DFT (PBEsol) predicts that the point defect Se_{As} in trigonal In2AlN2As (P3m1) (1/4 substitution) has a density of states within about 0.4 eV of the Fermi level of 0.074 states/eV per atom.
DFT (LDA) predicts that cubic Ba2PtInO6 (Fm-3m) has a density of states within about 0.4 eV of the Fermi level of 0.561 states/eV per atom.
BLYP predicts that Nb substituting for V (site 2 of 2) in V2WMoSi8 (P2/m) (1 in 4) has a density of states within about 0.4 eV of the Fermi level of 0.316 states/eV per atom.
DFT (r2SCAN) predicts that trigonal Hf2Ti2SSe7 (P3m1) (remark: doubtful: the average over energy may be far from the value at the Fermi level itself, and can even change the other way) has a density of states within about 0.4 eV of the Fermi level of 0.189 states/eV per atom.
HISS gives monoclinic LaW8C9 (Cc) (pair arrangement: intermediate) a density of states within about 0.4 eV of the Fermi level of 0.285 states/eV per atom.
mBEEF predicts that the point defect Pt_{Ru} in hexagonal Mg3Ru2Ga3 (P-62m) (1/6 substitution) has a density of states within about 0.4 eV of the Fermi level of 0.443 states/eV per atom.
DFT (r2SCAN) gives tetragonal Sc2Ni9Ga (P4/mmm) a density of states within about 0.4 eV of the Fermi level of 0.613 states/eV per atom, a spin polarisation near the Fermi level of -53.94 % and a largest spin moment on one atom of 0.419 μB.
hybrid DFT (HSE06) gives the neutral point defect Sb_{Ga} (site 2 of 6) in rhombohedral Ga6AlAsSb6 (R3m) (42-atom supercell) a density of states within about 0.4 eV of the Fermi level of 0.068 states/eV per atom.
DFT (r2SCAN) predicts that a neutral K-on-Fr antisite in Fr2KRuF6 (Fm-3m) (30-atom cell) has a density of states within about 0.4 eV of the Fermi level of 0.126 states/eV per atom, a spin polarisation near the Fermi level of -95.23 %, a net spin moment of the cell of 3 μB and a largest spin moment on one atom of 0.722 μB.
hybrid DFT (HSE06) predicts that the point defect Fe_{Hf} (13-fold site) in tetragonal Hf3Te2 (I4/mmm) (1/15 substitution) has a density of states within about 0.4 eV of the Fermi level of 0.388 states/eV per atom, a spin polarisation near the Fermi level of 3.33 %, a net spin moment of the cell of 3.124 μB and a largest spin moment on one atom of 3.277 μB.
r2SCAN+SOC predicts that the neutral point defect V_{Ti} (site 2 of 2) in trigonal TiWN2 (P3m1) (32-atom supercell) has a density of states within about 0.4 eV of the Fermi level of 0.480 states/eV per atom.
DFT (LDA) gives tetragonal Ba2CuNi3P8 (P-4m2) a density of states within about 0.4 eV of the Fermi level of 0.317 states/eV per atom.
r2SCAN+D3(BJ) predicts that the point defect Sr_{Ba} in orthorhombic Ba2Ag3GaAl4 (C222) (1/6 substitution) has a density of states within about 0.4 eV of the Fermi level of 0.505 states/eV per atom.
HSE12s predicts that tetragonal CaNb2Ru3 (P4/mmm) has a density of states within about 0.4 eV of the Fermi level of 0.377 states/eV per atom.
DFT (r2SCAN) predicts that the neutral point defect O_{i} in tetragonal MnGaSi (I4/mmm) (30-atom supercell) has a density of states within about 0.4 eV of the Fermi level of 0.498 states/eV per atom.
DFT (PBEsol) predicts that the point defect Ga_{In} in tetragonal Ag3In (I4/mmm) (x_Ga = 12.5%) (remark: doubtful: the k-mesh, or the interpolation on it, may be too coarse) has a density of states within about 0.4 eV of the Fermi level of 0.289 states/eV per atom.
hybrid DFT (HSE06) predicts that Hf substituting for Nb in TiNbAl2 (P4/mmm) (1 in 8) has a density of states within about 0.4 eV of the Fermi level of 0.446 states/eV per atom.
DFT (PBEsol) gives monoclinic Cu2CdSnSTe3 (Cm) a density of states within about 0.4 eV of the Fermi level of 0.136 states/eV per atom.
DFT (r2SCAN) gives the point defect W_{Zr} (site 2 of 2) in tetragonal Zr4NbC5 (I4/mmm) (x_W = 25%) a density of states within about 0.4 eV of the Fermi level of 0.309 states/eV per atom.
SCAN gives tetragonal Ba2TiNbO6 (P4/mmm) a density of states within about 0.4 eV of the Fermi level of 0.208 states/eV per atom.
r2SCAN-L predicts that tetragonal LaYRh4Si4 (P4/mmm) has a density of states within about 0.4 eV of the Fermi level of 0.489 states/eV per atom.
hybrid DFT (HSE06) gives rhombohedral LaYBiTe (R3m) a density of states within about 0.4 eV of the Fermi level of 0.382 states/eV per atom.
rVV10 predicts that trigonal TaMoSSe3 (P3m1) has a density of states within about 0.4 eV of the Fermi level of 0.375 states/eV per atom.
WC predicts that ZrTa2Ir9 (P4/mmm) has a density of states within about 0.4 eV of the Fermi level of 0.495 states/eV per atom.